{"compound": "NiCuAs", "space_group": "P4/nmm", "method": "r²SCAN", "bulk resistivity times mean free path along the axis where the product is largest [×10⁻¹⁶ Ω m²]": 9.55}
{"compound": "BaCaMg17", "space_group": "R3m", "method": "r²SCAN", "bulk resistivity times mean free path along the axis where the product is largest [×10⁻¹⁶ Ω m²]": 21.5}
{"compound": "YNiCu2", "space_group": "Cmcm", "method": "r²SCAN", "bulk resistivity times mean free path along the axis where the product is largest [×10⁻¹⁶ Ω m²]": 34.9}
{"compound": "Mg4ZrPt5", "space_group": "P4/mmm", "method": "r²SCAN", "bulk resistivity times mean free path along the axis where the product is largest [×10⁻¹⁶ Ω m²]": 15.3}
{"compound": "PdAsS", "space_group": "Pmn2_1", "method": "r²SCAN", "bulk resistivity times mean free path along the axis where the product is largest [×10⁻¹⁶ Ω m²]": 18.7}
{"compound": "SrPd4Si4", "space_group": "P4_2/nmc", "method": "r²SCAN", "bulk resistivity times mean free path along the axis where the product is largest [×10⁻¹⁶ Ω m²]": 23.1}
{"compound": "Sr2PdAgIn4", "space_group": "Amm2", "method": "r²SCAN", "bulk resistivity times mean free path along the axis where the product is largest [×10⁻¹⁶ Ω m²]": 21.9}
{"compound": "CoPt8Cu2", "space_group": "C2/m", "method": "r²SCAN", "bulk resistivity times mean free path along the axis where the product is largest [×10⁻¹⁶ Ω m²]": 16.8, "charge-current spin polarization P_j [%]": 6}
{"compound": "SrMgN", "space_group": "Cmcm", "method": "r²SCAN+rVV10", "bulk resistivity times mean free path along the axis where the product is largest [×10⁻¹⁶ Ω m²]": 329}
{"compound": "Y2Rh3PdGa4", "space_group": "P-4m2", "method": "r²SCAN", "bulk resistivity times mean free path along the axis where the product is largest [×10⁻¹⁶ Ω m²]": 25.1}
{"compound": "SrCaCu4Ge2", "space_group": "P-6m2", "method": "r²SCAN", "bulk resistivity times mean free path along the axis where the product is largest [×10⁻¹⁶ Ω m²]": 43.9}
{"compound": "LaNi3Ga4", "space_group": "P4/mmm", "method": "r²SCAN", "bulk resistivity times mean free path along the axis where the product is largest [×10⁻¹⁶ Ω m²]": 19.9}
{"compound": "NbRh2Ir", "space_group": "P4/mmm", "method": "r²SCAN", "bulk resistivity times mean free path along the axis where the product is largest [×10⁻¹⁶ Ω m²]": 10.6}
{"compound": "Pd5ZnSb", "space_group": "P4/mmm", "method": "r²SCAN", "bulk resistivity times mean free path along the axis where the product is largest [×10⁻¹⁶ Ω m²]": 17.6}
{"compound": "Sc2InS", "space_group": "R3m", "method": "r²SCAN", "bulk resistivity times mean free path along the axis where the product is largest [×10⁻¹⁶ Ω m²]": 36.5}
{"compound": "Sc4Mg3Cu", "space_group": "P4/mmm", "method": "r²SCAN", "bulk resistivity times mean free path along the axis where the product is largest [×10⁻¹⁶ Ω m²]": 28.3}